First-principles data

Calculations on the (401) surface of KTl3Se2 in C2/m with r2SCAN+rVV10 (remark: perhaps lowered by a distortion) yield a surface energy σ of 0.25 J m⁻².